First-principles data

Formula, Symmetry, Case, Theory, Remark, Result
trigonal HfSnS2Se2, P-3m1, -, rVV10, doubtful: it relaxed to a cell whose proportions differ from the given one's by over 8%, volume 24.6 Å³ per atom
IrPtGeSi, Pmc21, -, r2SCAN, -, electron-phonon coupling constant λ 0.288; electrons' mean free path at 300 K 11.35 nm
AlNbO4, P2/c, "+2% biaxial strain in the (100) plane, other dimensions held", r2SCAN, -, calculated band gap 3.59 eV
rhombohedral Ce3P4, R-3m, -, HSE06, -, calculated smallest direct gap 0.409 eV
trigonal PtPdTe3S, P3m1, -, r²SCAN+D3(BJ), -, formation energy -0.36 eV per atom
rhombohedral Zr3N2, R-3m, at p = 1.5 GPa, r2SCAN, without LO-TO splitting, highest zone-center phonon 488 cm⁻¹
monoclinic In2C3N6, C2/m, +1.5% axial strain in the [100] direction, r2SCAN, -, volume 11.6 Å³ per atom
Ba2PbGeO6, P21, -, r2SCAN, -, volume 18.3 Å³ per atom